Calculated properties

## CaIn2LaRh4(11-20) surface (space group #187), 9.1 Å thick film
r2SCAN meta-GGA results
DOS within ~0.2 eV of EF: 0.827 states/eV per atom